Computed values

Task: estimate the r2SCAN, for the best-conducting or the mean polarisation result for Nb2ON2F (space group C2/m) (remark: above a zero of ε1 at 2.01 eV that is too damped to count).
Answer: energy of the lowest-lying plasmon mode for the most conducting or the mean polarization 12.96 eV

Task: estimate the r2SCAN+rVV10 result for realgar (tetraarsenic tetrasulfide) (space group P2_1/c).
Answer: energy above the convex hull of competing phases -11 meV per atom and energy of cohesion 3.23 eV/atom

Q: What does DFT-r2SCAN give for YInN2 (space group P3m1)?
A: The total magnetic moment per atom is 0.0 μB/atom.

Q: What does DFT-r2SCAN give for HfNbC2 (space group P6_3/mmc)?
A: The ΔEf is -0.8 eV/atom.

Task: estimate the DFT-r2SCAN result for rhombohedral BiAlO3 (space group R3c).
Answer: ΔEf -2.3 eV/atom

Q: What does DFT-r2SCAN give for the (010) surface of MgGa2GeN4 (space group Cmc2_1)?
A: The γ_surf is 1.7 J/m2.

Task: estimate the r2SCAN+rVV10, from the optical spectrum result for Ca2Y3Te4Cl2 (space group P-3m1).
Answer: Drude plasma energy ħω_p 3.37 eV

Task: estimate the r2SCAN+rVV10 result for the (11-1) surface of AlSbB2O6 (space group C2/c).
Answer: γ_surf 0.4 J/m2

Q: What does DFT-PBEsol give for Ti3BeB5 (space group P-62m)?
A: The electron-phonon resistivity at room temperature along the direction of highest conductivity is 6.49 μΩ cm, the electrical resistivity anisotropy ratio (max/min) is 1.68, the ρph(77 K) from Ziman's resistivity formula is 0.21 μΩ cm, the temperature coefficient of resistivity (TCR) due to electron-phonon scattering at room temperature is 0.536 % per K, the electron mean free time in the Drude model at room temperature is 33.0 fs and the ħω_p (PBEsol) is 4.45 eV.

Task: estimate the r2SCAN+U result for BeMo2O4 (space group Fd-3m).
Answer: ρ 5.82 g/cm^3

Task: estimate the r2SCAN+rVV10 result for AcSb (space group Fm-3m).
Answer: mean atomic volume 39 A^3/atom

Task: estimate the r2SCAN+rVV10 result for Cs2TlAs3P4 (space group Pnma).
Answer: bulk modulus B 16 GPa

Q: What does r2SCAN+rVV10 give for TmZr2Pt2AgSn3 (space group P3m1) (remark: 4f moments left out)?
A: The total magnetic moment per atom is 0.0 μB/atom.

Task: estimate the HSE06+D3 result for Al4O3(AsO4)2 (space group P-1) (temperature: 300).
Answer: κL along the highest-κL direction (BTE, HSE06, 300 K) 7.88 W/m-K, average lattice thermal conductivity without isotope scattering at room temperature from the Boltzmann transport equation using HSE06 5.66 W/m-K, 4ph share of the total scattering rate of heat-carrying phonons at room temperature (HSE06 phonon BTE) 14.8 %, MFP below which phonons contribute 50% of κ_lat at room temperature (HSE06, BTE) 14.4 nm, a-axis lattice thermal conductivity at room temperature (BTE, HSE06) 7.13 W/m-K and phononic thermal conductivity κph parallel to the crystallographic b axis at room temperature from the BTE at the HSE06 level 6.90 W/m-K

Task: estimate the r2SCAN+rVV10 result for Tl2ReTcSe4 (space group R-3).
Answer: ΔEf -0.5 eV/atom

Q: What does r2SCAN+rVV10, for the best-conducting or the mean polarisation give for K2AgAu2 (space group Cmce)?
A: The energy of the lowest-lying plasmon mode for the most conducting or the mean polarization is 6.48 eV.